DFT results

| Compound | System | Functional | Result |
|---|---|---|---|
| the gas-phase protolysis Al(CH3)2Cl + (CH3)2NNH2 → Al(CH3N(CH3)NH)(CH3)Cl + CH4 | - | ωB97X-D3(BJ) | first reactant's reacting Al–C bond length 1.94 Å; first-reactant Mayer bond order for the Al–C bond that undergoes reaction 1.10; q$_{Hirshfeld}$(Al) in the first reactant 0.58 e; reacting H-N bond distance in reactant 2 1.01 Å; MBO of the reacting H–N bond in reactant 2 0.99 |
| transition state of the gas-phase ligand metathesis of AlH(CH$_3$)$_2$ with SiH$_4$ yielding AlH$_2$(CH$_3$) and SiH$_3$CH$_3$ | singlet reaction channel | ωB97X-D3(BJ) | interatomic distance R(Al-C) of the cleaving bond 2.09 Å; order of the breaking aluminum-carbon bond from Mayer analysis 0.60; interatomic distance R(Si-H) of the cleaving bond 1.68 Å; order of the breaking silicon-hydrogen bond from Mayer analysis 0.46; forming Al–H bond length 1.67 Å; Mayer bond order of the forming Al-H bond 0.45 |
| transition state for the gas-phase protolysis reaction AlH(CH$_3$)$_2$ + CH$_3$SH → AlH(CH$_3$S)(CH$_3$) + CH$_4$ | singlet reaction channel | ωB97X-D3(BJ) | interatomic distance R(Al-C) of the cleaving bond 2.10 Å; order of the breaking aluminum-carbon bond from Mayer analysis 0.70; interatomic distance R(H-S) of the cleaving bond 1.58 Å; order of the breaking hydrogen-sulfur bond from Mayer analysis 0.53; forming Al–S bond length 2.37 Å; Mayer bond order of the forming Al-S bond 0.62 |
| transition state of the gas-phase ligand exchange PtH(MeCp)(CH3)2 + AlH3 → PtH2(MeCp)(CH3) + AlH2(CH3) | step 1 of the 2-step path with 2S+1 = 1 | ωB97X-D3(BJ) | d(Al–C) for the bond formed by the reaction 2.38 Å; aluminum-carbon bond order from Mayer analysis for the bond that the reaction forms 0.32 |
| protonolysis reaction Al(CH$_3$)$_2$Cl(g) + H$_2$O$_2$(g) → Al(CH$_3$)(OOH)Cl(g) + CH$_4$(g) | - | ωB97X-D3(BJ) | first reactant's reacting Al–C bond length 1.94 Å; first-reactant Mayer bond order for the Al–C bond that undergoes reaction 1.10; q$_{Hirshfeld}$(Al) in the first reactant 0.58 e; reacting H-O bond distance in reactant 2 0.97 Å; MBO of the reacting H–O bond in reactant 2 0.98 |
| the product complex of the gas-phase ligand exchange In(CH3)3 + Al(N(CH3)2)3 → In(N(CH3)2)(CH3)2 + Al(N(CH3)2)2(CH3) | singlet | ωB97X-D3(BJ) | d(Al–C) for the bond formed by the reaction 1.97 Å; aluminum-carbon bond order from Mayer analysis for the bond that the reaction forms 1.19 |
| the transition state of the gas-phase ligand exchange Al(CH3)2Cl + GeH4 → AlH(CH3)Cl + GeH3CH3 | singlet path | ωB97X-D3(BJ) | interatomic distance R(Al-C) of the cleaving bond 2.07 Å; order of the breaking aluminum-carbon bond from Mayer analysis 0.69; interatomic distance R(Ge-H) of the cleaving bond 1.83 Å; order of the breaking germanium-hydrogen bond from Mayer analysis 0.38; forming Al–H bond length 1.65 Å; Mayer bond order of the forming Al-H bond 0.51 |
| transition state for the gas-phase protolysis reaction Al(CH$_3$)ClF + HF → AlClF$_2$ + CH$_4$ | singlet reaction channel | ωB97X-D3(BJ) | interatomic distance R(Al-C) of the cleaving bond 2.03 Å; order of the breaking aluminum-carbon bond from Mayer analysis 0.85; interatomic distance R(H-F) of the cleaving bond 1.07 Å; order of the breaking hydrogen-fluorine bond from Mayer analysis 0.57; forming Al–F bond length 1.89 Å; Mayer bond order of the forming Al-F bond 0.52 |
| post-reaction complex of the ligand exchange SnH$_2$(CH$_3$)$_2$ + AlH$_3$ → SnH$_3$(CH$_3$) + AlH$_2$(CH$_3$) in the gas phase | singlet state | ωB97X-D3(BJ) | d(Al–C) for the bond formed by the reaction 1.96 Å; aluminum-carbon bond order from Mayer analysis for the bond that the reaction forms 1.07 |
| reactant complex of the gas-phase ligand exchange MoH2(EtCp)2 + AlH3 → MoH3(EtCp) + AlH2(EtCp) | singlet state | ωB97X-D3(BJ) | d(Al–C) for the bond formed by the reaction 3.03 Å; aluminum-carbon bond order from Mayer analysis for the bond that the reaction forms 0.05 |
| homogeneous gas reaction in which AlH(CH$_3$)$_2$ and SiH(CH$_3$)$_3$ swap ligands to yield AlH$_2$(CH$_3$) and Si(CH$_3$)$_4$ | - | ωB97X-D3(BJ) | first reactant's reacting Al–C bond length 1.95 Å; first-reactant Mayer bond order for the Al–C bond that undergoes reaction 1.06; q$_{Hirshfeld}$(Al) in the first reactant 0.55 e; reacting Si-H bond distance in reactant 2 1.49 Å; MBO of the reacting Si–H bond in reactant 2 0.94; q$_{Hirshfeld}$(Si) in reactant 2 0.36 e |
| reactant complex of the gas-phase ligand exchange PtH(CH3)(cod) + AlH3 → PtH2(cod) + AlH2(CH3) | singlet; cod: 1,5-cyclooctadiene | ωB97X-D3(BJ) | d(Al–C) for the bond formed by the reaction 3.21 Å; aluminum-carbon bond order from Mayer analysis for the bond that the reaction forms 0.00 |